First-principles data

1. hydroxylated m-HfO2(-111) slab with 2.3 singly coordinated and 2.3 bridge-bonded OH groups per nm² of surface, surface O atom (bonded to 3 Hf, and to Zr of the adsorbate; 1.5 Å below the adsorbate-free surface's top heavy atom) beside the adsorbed product of the step O-H* + ZrCl4 → O-ZrCl3* + HCl, adsorbed at an areal density of 0.76/nm²: PBEsol ΔSCF on r2SCAN+rVV10 geometries (remark: its lab check passed, but had no case like this; the product may have lower forms) oxygen 1s ionisation energy referred to the adsorbate-free surface's vacuum level after calibration against a single measured line 535.24 eV, binding energy offset of the oxygen 1s photoemission peak from the substrate's own peak -0.11 eV
2. amorphous Al2O3 with 7.2 OH per nm², O atom (bonded to O and Al of the surface) of reacted atomic O (turned into HO2 (with OH from the slab, on Al)), coverage 0.90 per nm²: PBEsol ΔSCF on r2SCAN+rVV10 geometries (remark: one small patch, and a learned potential made the glass; the surface is metastable, as it has a lower form; other products may be lower; less sure, as electrons probably drifted into a level that the hole pulls down) oxygen 1s ionisation energy referred to the adsorbate-free surface's vacuum level after calibration against a single measured line 537.40 eV, binding energy offset of the oxygen 1s photoemission peak from the substrate's own peak 1.36 eV
3. α-cristobalite SiO2(101) with 4.9 Q³ silanols/nm², O atom (in C4H10AlO4; bonded to H and O) of the adsorbed product of the step O-AlMe(OiPr)* + O3 → O-AlMe(OCMe2-OOOH)* (earlier: AlMe2(OiPr) monomer binds at O-H and loses Me as CH4), adsorbed at an areal density of 0.61/nm²: r2SCAN ΔSCF on r2SCAN+rVV10 geometries (remark: its lab check passed, but had no case like this; the product may have lower forms; less sure, as electrons probably drifted into a level that the hole pulls down) oxygen 1s ionisation energy referred to the adsorbate-free surface's vacuum level after calibration against a single measured line 539.17 eV, binding energy offset of the oxygen 1s photoemission peak from the substrate's own peak 1.19 eV, final-state contribution to the O 1s core-level shift relative to the substrate peak -0.09 eV